Simulation summary

AlNiSi₂ (No. 156) by DFT (r2SCAN) → V/N 15.4 Å³ per atom
NaCa2AgAs2 (Pmc21) by hybrid DFT (HSE06) → V/N 22.9 Å³ per atom
Ac₃O₄Br (No. 8) by DFT (r2SCAN) → V/N 22.0 Å³ per atom
SrB₆ (No. 221) by DFT (r2SCAN) → V/N 10.5 Å³ per atom